Simulation summary

With r2SCAN+rVV10, we obtain for a neutral Cu vacancy (VCu) in tetragonal Hf$_{4}$PdCu [P4/mmm] (copper chemical potential at its upper limit) a defect formation energy of 1.36 eV. Calculations on a neutral In vacancy (VIn) in CuAu-type InGaAs$_{2}$ (indium chemical potential at its upper limit) with r2SCAN+rVV10 yield a defect formation energy of 3.43 eV. With DFT (r2SCAN), we obtain for a neutral Ca vacancy in Ca3Ir3In [Cmcm] (Ca-rich) a defect formation energy of 3.22 eV. Calculations on a neutral N vacancy (VN) in cubic CaZr$_{20}$Nb$_{6}$N$_{27}$ [Fm-3m] (nitrogen chemical potential at its upper limit) with DFT (r2SCAN) yield a defect formation energy of 0.60 eV. Calculations on a neutral Mn vacancy (VMn) in tetragonal Mn$_{2}$Co$_{3}$Si$_{8}$ [P4/mmm] (manganese chemical potential at its upper limit) with DFT (r2SCAN) yield a defect formation energy of 0.24 eV. Calculations on a neutral Se vacancy in Sc2Se3 [Fddd] (Se-rich) with r2SCAN+rVV10 yield a defect formation energy of 3.71 eV. With r2SCAN+rVV10, we obtain for a neutral Mg vacancy in Mg2ZrN2 [P-3m1] (Mg-rich) a defect formation energy of 1.39 eV. With DFT (r2SCAN), we obtain for a neutral N vacancy in Sr15B4N14 [P4] (N-rich) a defect formation energy of 0.42 eV. Calculations on a neutral C vacancy (VC) in hexagonal UTaC$_{2}$ [P6$_{3}$/mmc] (carbon chemical potential at its upper limit) with DFT (r2SCAN) yield a defect formation energy of 2.02 eV. With DFT (r2SCAN), we obtain for a neutral Pt vacancy (VPt) in hexagonal Pt$_{3}$In$_{2}$ [P6$_{3}$/mmc] (platinum chemical potential at its upper limit) a defect formation energy of 1.51 eV. Calculations on a neutral O vacancy (VO) in hexagonal BaZrGe$_{3}$O$_{9}$ [P-6c2] (oxygen chemical potential at its upper limit) with DFT (r2SCAN) yield a defect formation energy of 3.53 eV. With DFT (r2SCAN), we obtain for a neutral O vacancy (VO) in cubic Ag$_{4}$Ru$_{4}$O$_{13}$ [F-43m] (oxygen chemical potential at its upper limit) a defect formation energy of -0.65 eV. Calculations on a neutral O vacancy in pyrochlore Y2Ge2O7 [Fd-3m] (O-rich) with hybrid DFT (HSE06) yield a defect formation energy of 5.31 eV. Calculations on a neutral Se vacancy (VSe) in triclinic La$_{12}$BiMg$_{3}$Al$_{5}$Se$_{27}$ [P1] (selenium chemical potential at its upper limit) with DFT (r2SCAN) yield a defect formation energy of 3.36 eV. Calculations on a neutral O vacancy (VO) in monoclinic Rb$_{2}$Ta$_{2}$WTeO$_{12}$ [C2/m] (oxygen chemical potential at its upper limit) with DFT (r2SCAN) yield a defect formation energy of 2.57 eV. Calculations on a neutral Zr vacancy (VZr) in rhombohedral Ba$_{2}$ZrNbO$_{6}$ [R-3m] (zirconium chemical potential at its upper limit) with DFT (r2SCAN) yield a defect formation energy of 1.15 eV. Calculations on a neutral Er vacancy (VEr) in hexagonal Er$_{3}$NiRhSi$_{4}$ [P-6] (erbium chemical potential at its upper limit) with r2SCAN+rVV10 yield a defect formation energy of 4.86 eV. With DFT (r2SCAN), we obtain for a neutral Al vacancy (VAl) in triclinic Na$_{2}$AgAl$_{13}$Te$_{20}$ [P1] (aluminum chemical potential at its upper limit) a defect formation energy of 0.32 eV. With DFT (r2SCAN), we obtain for a neutral Al vacancy in CrAlB4 [P6/mmm] (Al-rich) a defect formation energy of 0.54 eV. With DFT (r2SCAN), we obtain for a neutral Cd vacancy (VCd) in monoclinic Na$_{2}$CdO$_{2}$ [C2/c] (cadmium chemical potential at its upper limit) a defect formation energy of 4.50 eV. Calculations on a neutral Y vacancy (VY) in cubic YRh$_{2}$In [Fm-3m] (yttrium chemical potential at its upper limit) with DFT (r2SCAN) yield a defect formation energy of 3.81 eV. With DFT (r2SCAN), we obtain for a neutral Zn vacancy (VZn) in tetragonal Zn$_{2}$Sn$_{5}$P$_{8}$ [P-42m] (zinc chemical potential at its upper limit) a defect formation energy of 3.33 eV. With r2SCAN+rVV10, we obtain for a neutral Te vacancy (VTe) in tetragonal Tm$_{2}$SbTe$_{3}$ [P-4m2] (tellurium chemical potential at its upper limit) a defect formation energy of 0.49 eV. With DFT (r2SCAN), we obtain for a neutral C vacancy (VC) in trigonal UZr$_{2}$C$_{3}$ [P-3m1] (carbon chemical potential at its upper limit) a defect formation energy of 1.63 eV. With r2SCAN+rVV10, we obtain for a neutral Ag vacancy (VAg) in tetragonal Ag$_{6}$BiSbS$_{8}$ [P-42m] (silver chemical potential at its upper limit) a defect formation energy of -0.18 eV. Calculations on a neutral Zn vacancy (VZn) in trigonal Bi$_{2}$Zn$_{2}$Sb$_{4}$Te$_{4}$Se$_{2}$S$_{5}$ [P-3m1] (zinc chemical potential at its upper limit) with r2SCAN+rVV10 yield a defect formation energy of 3.08 eV. Calculations on a neutral V vacancy in Ni(VO)2(PO4)2 [P21/c] (V-rich) with r2SCAN+U yield a defect formation energy of 9.81 eV. With r2SCAN+U, we obtain for a neutral O vacancy (VO) in monoclinic NaBaLaWO$_{6}$ [P2$_{1}$] (oxygen chemical potential at its upper limit) a defect formation energy of 5.69 eV. With DFT (r2SCAN), we obtain for a neutral O vacancy (VO) in tetragonal Ni$_{2}$W$_{4}$O$_{11}$Te$_{2}$ [I4/mmm] (oxygen chemical potential at its upper limit) a defect formation energy of 4.40 eV. Calculations on a neutral Te vacancy (VTe) in triclinic MgMo$_{3}$Te$_{4}$ [P-1] (tellurium chemical potential at its upper limit) with DFT (r2SCAN) yield a defect formation energy of 2.42 eV. With DFT (r2SCAN), we obtain for a neutral Pt vacancy in HfPt5Sn [P4/mmm] (Pt-rich) a defect formation energy of 1.69 eV. Calculations on a neutral Cl vacancy (VCl) in triclinic BeHf$_{4}$Zr$_{2}$Cl$_{12}$ [P-1] (chlorine chemical potential at its upper limit) with r2SCAN+rVV10 yield a defect formation energy of 4.73 eV.